Calculated properties

Within r²SCAN+SOC, Na2AgAuTe2 (space group Pmmn) (remark: doubtful: it includes the strain energy of another functional's geometry) is found to have an energy relative to the ordered P-6m2 structure of 3.080 meV atom⁻¹. orthorhombic La2S2HF (space group Pmmn) was studied in r²SCAN+SOC (remark: doubtful: it includes the strain energy of another functional's geometry), where its energy relative to the ordered P-6m2 structure equals -3.490 meV atom⁻¹. Within HSE06, Cs4RbKBi2 (space group P-62m) is found to have an energy relative to the ordered P-6m2 structure of -1.082 meV atom⁻¹. Within r2SCAN, orthorhombic AgAuIn4 (space group Pmma) (remark: doubtful: the cells may differ in a second way, such as a distortion that only some of them made, so their differences needn't come from the stated change) is found to have an energy relative to the ordered P-6m2 structure of -3.583 meV atom⁻¹.